Calculated properties

| crystal | space group | system | theory | result |
|---|---|---|---|---|
| CdSe<sub>2</sub>Zn | Cm | T/K = 300 | r²SCAN+rVV10 | cubic anharmonicity of the forces at classical thermal amplitudes as a percentage of the harmonic term 23; four-phonon percentage of the total scattering rate of heat-carrying phonons 20; percentage contribution of tunneling to thermal conductivity 2 |
| FeTi2O2(PO4)2 | P21/c | at 300 K | r²SCAN+U | cubic anharmonicity of the forces at classical thermal amplitudes as a percentage of the harmonic term 13; four-phonon percentage of the total scattering rate of heat-carrying phonons 9; percentage contribution of tunneling to thermal conductivity 18 |
| Rh<sub>3</sub>V | Pm-3m | T/K = 600 | DFT-r2SCAN | cubic anharmonicity of the forces at classical thermal amplitudes as a percentage of the harmonic term 21; four-phonon percentage of the total scattering rate of heat-carrying phonons 32; percentage contribution of tunneling to thermal conductivity 4 |
| Ba2Y(CO3)2F3 | Pbcn | at 600 K | DFT-r2SCAN | cubic anharmonicity of the forces at classical thermal amplitudes as a percentage of the harmonic term 20; four-phonon percentage of the total scattering rate of heat-carrying phonons 25; percentage contribution of tunneling to thermal conductivity 46 |
| MnOSbSm | P4/nmm | T/K = 600 | DFT-r2SCAN | cubic anharmonicity of the forces at classical thermal amplitudes as a percentage of the harmonic term 26; four-phonon percentage of the total scattering rate of heat-carrying phonons 14; percentage contribution of tunneling to thermal conductivity 4 |
| FeO<sub>7</sub>P<sub>2</sub>Pb | P2<sub>1</sub>/c | T/K = 600 | r²SCAN+U | cubic anharmonicity of the forces at classical thermal amplitudes as a percentage of the harmonic term 19; four-phonon percentage of the total scattering rate of heat-carrying phonons 23; percentage contribution of tunneling to thermal conductivity 61 |
| CuGaAlO4 | P4122 | at 300 K | DFT-r2SCAN | cubic anharmonicity of the forces at classical thermal amplitudes as a percentage of the harmonic term 15; four-phonon percentage of the total scattering rate of heat-carrying phonons 4; percentage contribution of tunneling to thermal conductivity 4 |
| hexagonal Si<sub>2</sub>W | - | T/K = 600 | DFT-r2SCAN | cubic anharmonicity of the forces at classical thermal amplitudes as a percentage of the harmonic term 16; four-phonon percentage of the total scattering rate of heat-carrying phonons 4; percentage contribution of tunneling to thermal conductivity 5 |
| wurtzite-kesterite Cu<sub>2</sub>S<sub>4</sub>SiZn | - | T/K = 600 | DFT-r2SCAN | cubic anharmonicity of the forces at classical thermal amplitudes as a percentage of the harmonic term 28; four-phonon percentage of the total scattering rate of heat-carrying phonons 22; percentage contribution of tunneling to thermal conductivity 8 |
| Cu<sub>4</sub>NiS<sub>7</sub>Si<sub>2</sub> | P1 | T/K = 600 | DFT-r2SCAN | cubic anharmonicity of the forces at classical thermal amplitudes as a percentage of the harmonic term 29; four-phonon percentage of the total scattering rate of heat-carrying phonons 22 |
| B<sub>12</sub>MgSi<sub>2</sub> | Pnma | T/K = 300 | DFT-r2SCAN | cubic anharmonicity of the forces at classical thermal amplitudes as a percentage of the harmonic term 12; four-phonon percentage of the total scattering rate of heat-carrying phonons 6; percentage contribution of tunneling to thermal conductivity 2 |
| CaF<sub>5</sub>Ti | C2/c | T/K = 300 | r²SCAN+U | cubic anharmonicity of the forces at classical thermal amplitudes as a percentage of the harmonic term 20; four-phonon percentage of the total scattering rate of heat-carrying phonons 32; percentage contribution of tunneling to thermal conductivity 32 |
| Ba<sub>4</sub>O<sub>6</sub>Zr | R-3c | T/K = 600 | DFT-r2SCAN | cubic anharmonicity of the forces at classical thermal amplitudes as a percentage of the harmonic term 23; four-phonon percentage of the total scattering rate of heat-carrying phonons 18; percentage contribution of tunneling to thermal conductivity 40 |
| BiMn<sub>2</sub>O<sub>5</sub> | Pbam | T/K = 300 | r²SCAN+U | cubic anharmonicity of the forces at classical thermal amplitudes as a percentage of the harmonic term 14; four-phonon percentage of the total scattering rate of heat-carrying phonons 6; percentage contribution of tunneling to thermal conductivity 9 |
| RbCdCl3 | Pnma | at 300 K | r²SCAN+rVV10 | cubic anharmonicity of the forces at classical thermal amplitudes as a percentage of the harmonic term 28; four-phonon percentage of the total scattering rate of heat-carrying phonons 10; percentage contribution of tunneling to thermal conductivity 21 |
| BiSbSr<sub>2</sub>Zn | Cmc2<sub>1</sub> | T/K = 300 | r²SCAN+rVV10 | cubic anharmonicity of the forces at classical thermal amplitudes as a percentage of the harmonic term 20; four-phonon percentage of the total scattering rate of heat-carrying phonons 10; percentage contribution of tunneling to thermal conductivity 13 |
| Al<sub>2</sub>O<sub>7</sub>SiSr<sub>2</sub> | P2<sub>1</sub> | T/K = 600 | DFT-r2SCAN | cubic anharmonicity of the forces at classical thermal amplitudes as a percentage of the harmonic term 21; four-phonon percentage of the total scattering rate of heat-carrying phonons 14; percentage contribution of tunneling to thermal conductivity 30 |
| CrS<sub>14</sub>Si<sub>2</sub>Y<sub>6</sub> | P1 | T/K = 300 | DFT-r2SCAN | cubic anharmonicity of the forces at classical thermal amplitudes as a percentage of the harmonic term 16; four-phonon percentage of the total scattering rate of heat-carrying phonons 6; percentage contribution of tunneling to thermal conductivity 17 |
| HoKO<sub>12</sub>P<sub>4</sub> | C2/c | T/K = 600 | DFT-r2SCAN | cubic anharmonicity of the forces at classical thermal amplitudes as a percentage of the harmonic term 18; four-phonon percentage of the total scattering rate of heat-carrying phonons 28; percentage contribution of tunneling to thermal conductivity 57 |
| KNa<sub>2</sub>RbS<sub>2</sub> | P4mm | T/K = 300 | r²SCAN+rVV10 | cubic anharmonicity of the forces at classical thermal amplitudes as a percentage of the harmonic term 24; four-phonon percentage of the total scattering rate of heat-carrying phonons 14; percentage contribution of tunneling to thermal conductivity 8 |
| MgCr2V2S8 | Imm2 | at 300 K | DFT-r2SCAN | cubic anharmonicity of the forces at classical thermal amplitudes as a percentage of the harmonic term 19; four-phonon percentage of the total scattering rate of heat-carrying phonons 11; percentage contribution of tunneling to thermal conductivity 17 |
| Mg<sub>3</sub>MnN<sub>4</sub> | Pmn2<sub>1</sub> | T/K = 600 | DFT-r2SCAN | cubic anharmonicity of the forces at classical thermal amplitudes as a percentage of the harmonic term 23; four-phonon percentage of the total scattering rate of heat-carrying phonons 8; percentage contribution of tunneling to thermal conductivity 7 |
| YBi2O4Cl | P4/mmm | at 600 K | DFT-r2SCAN | cubic anharmonicity of the forces at classical thermal amplitudes as a percentage of the harmonic term 21; four-phonon percentage of the total scattering rate of heat-carrying phonons 14; percentage contribution of tunneling to thermal conductivity 10 |
| Na<sub>5</sub>O<sub>6</sub>Pu | C2/m | T/K = 300 | DFT-r2SCAN | cubic anharmonicity of the forces at classical thermal amplitudes as a percentage of the harmonic term 17; four-phonon percentage of the total scattering rate of heat-carrying phonons 18; percentage contribution of tunneling to thermal conductivity 12 |
| ScAl7N8 | Cm | at 600 K | DFT-r2SCAN | cubic anharmonicity of the forces at classical thermal amplitudes as a percentage of the harmonic term 17; four-phonon percentage of the total scattering rate of heat-carrying phonons 5 |
| Cs<sub>2</sub>GeSe<sub>4</sub> | C2/m | T/K = 300 | r²SCAN+rVV10 | cubic anharmonicity of the forces at classical thermal amplitudes as a percentage of the harmonic term 23; four-phonon percentage of the total scattering rate of heat-carrying phonons 11; percentage contribution of tunneling to thermal conductivity 18 |
| F<sub>4</sub>Ir | Fdd2 | T/K = 600 | DFT-r2SCAN | cubic anharmonicity of the forces at classical thermal amplitudes as a percentage of the harmonic term 24; four-phonon percentage of the total scattering rate of heat-carrying phonons 24; percentage contribution of tunneling to thermal conductivity 14 |
| LiCo5S8 | F-43m | at 300 K | DFT-r2SCAN | cubic anharmonicity of the forces at classical thermal amplitudes as a percentage of the harmonic term 16; four-phonon percentage of the total scattering rate of heat-carrying phonons 4; percentage contribution of tunneling to thermal conductivity 1 |
| CuPtF6 | Cc | at 600 K | DFT-r2SCAN | cubic anharmonicity of the forces at classical thermal amplitudes as a percentage of the harmonic term 25; four-phonon percentage of the total scattering rate of heat-carrying phonons 17; percentage contribution of tunneling to thermal conductivity 32 |
| Ba<sub>2</sub>LuO<sub>6</sub>Ru | Fm-3m | T/K = 600 | DFT-r2SCAN | cubic anharmonicity of the forces at classical thermal amplitudes as a percentage of the harmonic term 22; four-phonon percentage of the total scattering rate of heat-carrying phonons 20; percentage contribution of tunneling to thermal conductivity 10 |
| Au<sub>2</sub>CdF<sub>8</sub> | P4/mcc | T/K = 300 | DFT-r2SCAN | cubic anharmonicity of the forces at classical thermal amplitudes as a percentage of the harmonic term 17; four-phonon percentage of the total scattering rate of heat-carrying phonons 17; percentage contribution of tunneling to thermal conductivity 19 |
| BaMnO<sub>6</sub>Te | P312 | T/K = 300 | r²SCAN+U | cubic anharmonicity of the forces at classical thermal amplitudes as a percentage of the harmonic term 13; four-phonon percentage of the total scattering rate of heat-carrying phonons 6; percentage contribution of tunneling to thermal conductivity 2 |